DFT results

## In4AlGaP2As4 (space group Cm, No. 8), +1.5% equibiaxial strain in (001), other strain components zero
HSE06 results
min. optical phonon freq. at Γ (imag. as negative): 50.55 1/cm

## CaLa2Cu (space group R-3m)
r2SCAN results
min. optical phonon freq. at Γ (imag. as negative): 39.62 1/cm

## K2PbHfTe4 (space group P2/m, No. 10), at 1 GPa
PBEsol results
min. optical phonon freq. at Γ (imag. as negative): 34.66 1/cm

## L12 Fe3Ga (space group Pm-3m), +1.5% shear strain between [001] and [110]
PBEsol results
min. optical phonon freq. at Γ (imag. as negative): 193.1 1/cm

## BaCdAu2Zn (space group F222, No. 22)
r2SCAN results
min. optical phonon freq. at Γ (imag. as negative): 46.40 1/cm

## In4Ga2P5As (space group P3m1, No. 156)
PBEsol results
min. optical phonon freq. at Γ (imag. as negative): 33.48 1/cm
orientation-averaged phonon thermal conductivity at room temperature: 20.53 W/(m K)
phonon thermal conductivity κph in the plane normal to c at room temperature: 23.29 W/(m K)
Tr(κL)/3 at room temperature with zero isotopic mass variance: 20.74 W/(m K)

## TiNi2Si2 (space group I4/mmm, No. 139)
PBEsol results
min. optical phonon freq. at Γ (imag. as negative): 173.0 1/cm

## Hg2Zn3S2Te3 (space group R3m, No. 160), shear strain of +1.5% between the [1-100] and [11-20] directions
r2SCAN results
min. optical phonon freq. at Γ (imag. as negative): 17.20 1/cm

## MgZn5S3Se3 (space group P3m1, No. 156), (0001) in-plane biaxial strain of -1.2%
r2SCAN results
min. optical phonon freq. at Γ (imag. as negative): 32.16 1/cm
direction-averaged optical dielectric constant: 5.515
directionally averaged long-wavelength refractive index: 2.348
birefringence (ne − no): 0.002

## CsK2Na2H5 (space group C2/m, No. 12)
PBEsol results
min. optical phonon freq. at Γ (imag. as negative): 34.13 1/cm

## InGa2Zn (space group R-3m)
PET-MAD-S 1.6 (machine-learned potential) results
min. optical phonon freq. at Γ (imag. as negative): 46.29 1/cm

## Nb2FePtSn2 (space group I-42d, No. 122), (100) in-plane biaxial strain of +3%
PBEsol results
min. optical phonon freq. at Γ (imag. as negative): 86.82 1/cm

## SeOF2 (space group P21/m, No. 11), at 3 GPa
HSE06+D3 results
min. optical phonon freq. at Γ (imag. as negative): 74.56 1/cm

## IrPt3Rh4 (space group R-3m, No. 166), at 4.5 GPa
HSE06 results
min. optical phonon freq. at Γ (imag. as negative): 111.6 1/cm

## MgCd2S3 (space group P3m1, No. 156)
HSE06 results
min. optical phonon freq. at Γ (imag. as negative): 29.56 1/cm

## Nb4N5 (space group I4/m, No. 87), +1.5% [100] uniaxial strain, lateral dimensions fixed
MACE-MPA-0 (machine-learned potential) results
min. optical phonon freq. at Γ (imag. as negative): 87.87 1/cm

## InGa3AlN5 (space group R3m, No. 160), (0001) in-plane biaxial strain of -1.6%
PET-OMat-S (machine-learned potential) results
min. optical phonon freq. at Γ (imag. as negative): 68.29 1/cm

## B2AsN (space group P-4m2, No. 115), (001) in-plane biaxial strain of +1.5%
rev-vdW-DF2 results
min. optical phonon freq. at Γ (imag. as negative): 304.6 1/cm

## LuWO4 (space group P2/c, No. 13), (010) in-plane biaxial strain of +0.8%
MACE-MPA-0 (machine-learned potential) results
min. optical phonon freq. at Γ (imag. as negative): 73.24 1/cm

## InNbO4 (space group P21212, No. 18)
r2SCAN results
min. optical phonon freq. at Γ (imag. as negative): 51.15 1/cm

## La2InGa (space group P4/mmm, No. 123)
PET-MAD-S 1.6 (machine-learned potential) results
min. optical phonon freq. at Γ (imag. as negative): 61.74 1/cm

## Ga2Al2AsSb3 (space group P3m1)
PET-MAD-S 1.6 (machine-learned potential) results
min. optical phonon freq. at Γ (imag. as negative): 42.06 1/cm

## CaAl2Si2O8 (space group P-3, No. 147)
PBEsol results
min. optical phonon freq. at Γ (imag. as negative): 116.5 1/cm
direction-averaged optical dielectric constant: 2.681
orientation-averaged phonon thermal conductivity at room temperature: 8.609 W/(m K)
phonon thermal conductivity κph in the plane normal to c at room temperature: 9.918 W/(m K)
κL along the c axis at room temperature: 5.990 W/(m K)
Tr(κL)/3 at room temperature with zero isotopic mass variance: 8.646 W/(m K)
experiment: CaAl2Si2O8 (anorthite, P-1): thermal conductivity 1.68 W/(m K) (295 K), thermal conductivity 1.67 W/(m K) (bulk average, natural An96, from water-saturated powder, needle probe), thermal conductivity 1.68 W/(m K) (average over directions)

## MnOsAl (space group P4/nmm, No. 129)
MACE-MPA-0 (machine-learned potential) results
min. optical phonon freq. at Γ (imag. as negative): 93.21 1/cm

## LiHfRhPb (space group F-43m, No. 216)
BLYP results
min. optical phonon freq. at Γ (imag. as negative): 112.4 1/cm
birefringence (ne − no): 0.000

## K2CdSnS4 (space group C2, No. 5)
r2SCAN+D3(BJ) results
min. optical phonon freq. at Γ (imag. as negative): 62.05 1/cm
direction-averaged optical dielectric constant: 4.289
directionally averaged long-wavelength refractive index: 2.071

## ScIn2N3 (space group Immm, No. 71)
PET-OMat-S (machine-learned potential) results
min. optical phonon freq. at Γ (imag. as negative): 125.8 1/cm
orientation-averaged phonon thermal conductivity at room temperature: 8.803 W/(m K)
Tr(κL)/3 at room temperature with zero isotopic mass variance: 8.807 W/(m K)

## AgGaCl3Br (space group P1, No. 1), [100] axis strained uniaxially by +2%
r2SCAN results
min. optical phonon freq. at Γ (imag. as negative): 27.18 1/cm

## In2Al2NP3 (space group Amm2, No. 38), (001) in-plane biaxial strain of -4.5%
GFN1-xTB (tight binding) results
min. optical phonon freq. at Γ (imag. as negative): -26.16 1/cm

## Mg2PdH4 (space group I4/mmm)
MACE-MPA-0 (machine-learned potential) results
min. optical phonon freq. at Γ (imag. as negative): 135.5 1/cm

## CdIn4P4Se (space group R3m, No. 160)
r2SCAN results
min. optical phonon freq. at Γ (imag. as negative): 32.70 1/cm

## NaScAg2Cl6 (space group R3, No. 146), (0001) in-plane biaxial strain of -0.75%
r2SCAN results
min. optical phonon freq. at Γ (imag. as negative): 37.82 1/cm
direction-averaged optical dielectric constant: 3.436
directionally averaged long-wavelength refractive index: 1.854
birefringence (ne − no): -0.033